DFT results

| Compound | System | Theory | Remark | Result |
|---|---|---|---|---|
| the reaction CH2CHN(CH2)CH2* → CH2CHNCH2* + CH2* on Al-terminated Ni2Al3(10-11) | - | optB88-vdW//rev-vdW-DF2 | not checked against measurements | reaction energy with each species adsorbed separately -0.99 eV |
| GeSe2 glass | reaction Ge-Se + H2S → Ge-SH + H-Se of one molecule with one Ge-Se bond, at one 2.38 Å bond picked for a low product, with the attacked Ge bonded to 4 Se, and the leaving Se to 2 Ge at an angle of 81° to the bond | r2SCAN on r2SCAN+rVV10 geometries | the same calculation in r2SCAN+rVV10 missed its lab check on reaction energies; a learned potential made the glass | reaction energy ΔE referenced to the isolated molecule and the bare glass, negative if favorable 0.11 eV |